{"compound": "the 180° domain wall on (11-20) in R3c LiNbO3", "system": "the Y wall, at -1% biaxial strain across the polar axis", "method": "r2SCAN+rVV10", "remark": "not checked against measurements", "domain wall formation energy per unit area [mJ/m²]": 180.8, "DW migration barrier (whole wall, one step) [mJ/m²]": 43.1, "zero-barrier field for rigid domain-wall motion at 0 K [MV/cm]": 5.3, "polarisation change across the domain wall [μC/cm2]": 169.8, "dilation across the domain wall [pm]": -2, "largest Bloch-like polar displacement in the wall [Å]": 0.03}
{"compound": "the 180° domain wall on (010) in polar orthorhombic (Pca21) Zr0.806Ti0.194O2", "system": "with the tetragonal pattern kept and the polar layers in register, one random arrangement of 216 sites", "method": "HSE06 on r2SCAN+rVV10 geometries", "remark": "not checked against measurements; the walls aren't all flat", "domain wall formation energy per unit area [mJ/m²]": 41}